formula  symmetry  system  theory  remark  work function Φ [eV]
Ca3 Si4 Zn2(110) surface  C2/m, No. 12  7.7 Å film  PBEsol  -  3.57
Au1 Cu4 Y5(101) surface  P4/mmm, No. 123  10.2 Å film  HSE06  -  3.40
Nb2 Pd1(101) surface  I4/mcm, No. 140  7.9 Å film  AM05  -  3.80
Ru1 Zn2 Zr3(10-10) surface  P-3m1, No. 164  8.0 Å film  PBEsol  -  3.83
Fe4 Ni1 Pt5(110) surface  P4/mmm, No. 123  7.6 Å film  HISS  -  4.74
Al5 Cu2 Ir2 Ni1(010) surface  Amm2, No. 38  6.3 Å film  r2SCAN+rVV10  -  4.85
As3 Y2 Zr1(110) surface  I4/mmm, No. 139  11.2 Å film  HISS  -  3.43
Rh1 Y2 Zn6(11-20) surface  P-3m1, No. 164  8.4 Å film  r2SCAN  -  4.15
Co2NiAl4  R3m  (11-20) surface, 5.4 Å film  r2SCAN  -  4.23
Pd1 Sc1 Si1(11-20) surface  P-6m2, No. 187  10.6 Å film  r2SCAN  doubtful: the cells may differ in a second way, such as a distortion that only some of them made, so their differences needn't come from the stated change  4.18
Fe3 Ni2 Pt1(100) surface  Cmmm, No. 65  7.2 Å film  LDA  -  4.79
Rh1 Ru1 Ti1 Zn1(110) surface  F-43m, No. 216  4.3 Å film  HSE06  -  4.47
Ge6 Mn6 Y1(10-11) surface  P6/mmm, No. 191  11.6 Å film  LDA  -  4.34
Cu1 Pt1 Sb1(110) surface  F-43m, No. 216  12.9 Å film  AM05  -  4.63
In1 Sb2 Se1  R3m, No. 160  freestanding sheet, 3 layers  HSEsol  doubtful  5.44
Ca2Mn2P2N  C2/m  (010) surface, 3.7 Å film  r2SCAN  -  3.84